According to r2SCAN+rVV10, AuBr$_{7}$Rb$_{2}$ (I4/mmm, No. 139) has a mean atomic volume of 35.0 Å³/atom.